First-principles data

Task: estimate the RPBE//r2SCAN+rVV10 result for the reaction CH3(g) + H* → CH4(g) (abstraction by a radical) at a surface Ge atom next to Ge on H-covered Si(001)-2×1 (2.36 nm² cell) (remark: not checked against measurements).
Answer: reactant E_ad (negative for exothermic adsorption) 0.12 eV, reaction energy from separated reactants to separated products -1.63 eV, ΔE (separated reactants → adsorbed products, before desorption) -1.54 eV and desorption energy E_des of the gaseous product -0.09 eV

Q: What does r2SCAN+rVV10 give for the reaction BH3(g) + Cl* → BH2* + HCl(g) (exchange with a surface group; the two bonds swap partners) at a surface Ge atom on Cl-terminated Ge(110) (A = 1.36 nm² per surface cell) (remark: not checked against measurements; includes the strain of a crowded layer)?
A: The pre-reaction adsorption energy, negative when bound is -0.24 eV and the reaction energy from separated reactants to separated products is -0.19 eV.

Q: What does r2SCAN+rVV10 give for the etch step SOCl2(g) → Cl (on 2 Zn) + SOCl (on 1 O and 1 Zn), with the surface's Zn-O formed, and Zn-O parted (SOCl2 breaking its S-Cl bond) on bare (10-10) surface of wurtzite ZnO (simulation cell of 1.34 nm²) (remark: not checked against measurements)?
A: The initial-state adsorption energy E_ad (negative for binding) is -0.84 eV.

Q: What does RPBE//r2SCAN+rVV10 give for the ligand transfer F* + HCOOH → HCOO* + HF, which hands HCOO to a top Zr atom (originally bonded to 6 F) on (100) surface of β-ZrF4 (surface area of 1.54 nm² per cell) (remark: not checked against measurements)?
A: The binding energy of the reactant on the surface before reaction (negative if bound) is -0.53 eV, the reaction energy before product desorption, relative to the separated reactants is 0.62 eV and the reaction energy from the separated reactants to the separated products, in the surface's lowest form found is 0.30 eV.

Q: What does RPBE//r2SCAN+rVV10 give for the etch step COF2(g) → COF (on 1 Si) + F (on 1 Si) (COF2 breaking its C-F bond) on bare Si(111)-(2×2) with adatoms and rest atoms (surface area of 1.54 nm² per cell) (remark: not checked against measurements)?
A: The binding energy of the reactant on the surface before reaction (negative if bound) is 0.05 eV and the ΔE from the separated reactants to the product is -2.78 eV.

Q: What does HSE06-D3(BJ)//r2SCAN+rVV10 give for the reaction InMe3 → InMe2* + Me* (dissociative adsorption) on monoclinic HfO2(-111), bare (in-plane supercell area of 1.31 nm²) (remark: not checked against measurements)?
A: The reactant E_ad (negative for exothermic adsorption) is -1.65 eV and the ΔE_rxn (separated reactants → product) is -1.52 eV.

Q: What does HSE06-D3(BJ)//r2SCAN+rVV10 give for the ligand transfer F* + Hacac → acac* + HF, which hands acac to a top Sn atom (originally bonded to 6 F) on SnF4 (001) surface (surface area of 1.65 nm² per cell) (remark: not checked against measurements)?
A: The binding energy of the reactant on the surface before reaction (negative if bound) is -1.26 eV and the reaction energy from the separated reactants to the separated products is -0.53 eV.

Task: estimate the rev-vdW-DF2//r2SCAN+rVV10 result for the reaction In(CH3)3(g) → In(CH3)2* + CH3* (dissociative adsorption; In(CH3)2 goes to the Sb atom and CH3 to the In atom) at two bonded surface atoms (bare In and bare Sb) on adsorbate-free InSb(110) (A = 1.80 nm² per surface cell) (remark: not checked against measurements).
Answer: pre-reaction adsorption energy, negative when bound -0.60 eV and ΔE_rxn from the separated reactants to the product -1.08 eV

Q: What does HSE06-D3(BJ)//r2SCAN+rVV10 give for the etch step (*O)SiF3 + CF4(g) → *OCF3 + SiF4(g) (CF4 breaking the last Si-O back bond; once the site has reacted with 1 HF) on α-quartz SiO2(0001) with 9.7 F per nm² (1.44 nm² cell) (remark: not checked against measurements)?
A: The initial-state adsorption energy E_ad (negative for binding) is -0.13 eV, the reaction energy from separated reactants to separated products is 0.23 eV, the energy of the adsorbed products relative to the separated reactants is 0.02 eV and the desorption energy of the gas-phase product is 0.21 eV.

Q: What does r2SCAN+rVV10 give for the etch step CH3F(g) → CH3 (on 1 O) + F (on 2 Ga), with the surface's Ga-O parted (CH3F breaking its C-F bond) on clean β-Ga2O3(010) surface (simulation cell of 1.37 nm²) (remark: not checked against measurements; the surface is metastable, as it has a lower form)?
A: The initial-state adsorption energy E_ad (negative for binding) is -0.89 eV and the reaction energy ΔE_r (product relative to isolated reactants) is -2.11 eV.

Task: estimate the ωB97M-V//r2SCAN+rVV10 result for the reaction O-H* + Ta(NMe2)5 → O-Ta(NMe2)4* + HNMe2 (first ligand exchange) on monoclinic ZrO2(-111) surface, hydroxylated to 2.3 terminal OH nm⁻² and 2.3 bridging OH nm⁻², with 2.3 H2O nm⁻² (A = 1.33 nm² per surface cell) (remark: not checked against measurements).
Answer: pre-reaction adsorption energy, negative when bound -1.02 eV, reaction energy from separated reactants to separated products -0.70 eV, best-site reaction energy including product desorption, from separated reactants to separated products (best of the sites found) -1.74 eV, reaction energy ΔE, separated reactants → adsorbed products (before desorption) -1.52 eV and E_des of the gaseous product 0.82 eV

Q: What does rev-vdW-DF2//r2SCAN+rVV10 give for the reaction H2S(g) → SH* + H* (dissociative adsorption; SH goes to the Ga atom and H to the Sb atom) at two bonded surface atoms (bare Ga and bare Sb) on adsorbate-free GaSb(110) (A = 1.58 nm² per surface cell) (remark: not checked against measurements)?
A: The pre-reaction adsorption energy, negative when bound is -0.66 eV and the ΔE_rxn from the separated reactants to the product is -0.61 eV.